Simulation summary

r²SCAN run on Co1 Mn1 Ru1 Sb1 [F-43m] finished: magnetic moment = 1.25 μB per atom
r2SCAN+rVV10 run on C₁₈H₂₂N₄O₆ [P-1] finished: elastic constant (C24) = -9.1 GPa, elastic constant (C25) = 2.3 GPa, elastic constant (C26) = -4.1 GPa, elastic constant (C34) = -7.7 GPa, elastic constant (C35) = -4.4 GPa, elastic constant (C36) = -1.0 GPa
r²SCAN run on CaAg4In6 [I-42m] finished: width of hyperbolic range = 0.00 eV, mean interband ε2 from 800 to 2500 nm = 54
r2SCAN+rVV10 shifted to the HSE06 gap run on Bi3 In1 S6 [P2₁/m] finished: calculated onset above band gap = 0.30 eV, onset of direct absorption at 10 per μm = 2.62 eV, direct absorption at 589 nm = 1.9 per μm, efficiency of an ideal solar cell 0.5 μm thick by direct absorption = 23.6 %